compound	symmetry	theory	remark	formation energy referenced to the Pm-3n phases of Nb3Pt and Zr3Pt [meV per atom]
Zr3Nb3Pt2	R32	r²SCAN-L	doubtful	-12.41
Zr5NbPt2	P-4m2, #115	HSE	doubtful: it includes the strain energy of another functional's geometry	1.436